First-principles data

compound & symmetry & system & theory & remark & result \\
\hline
TiGe₂O₆ & C2 & -2% isotropic strain within the (010) plane & PBE & - & maximum first-shell Ge–neighbour separation r_max 1.773 Å; strain perpendicular to the (010) plane 0.838 % \\
Li₂Be₂GeS & P4mm & - & LDA & doubtful; without LO-TO splitting & highest Γ-point phonon frequency 563 cm⁻¹ \\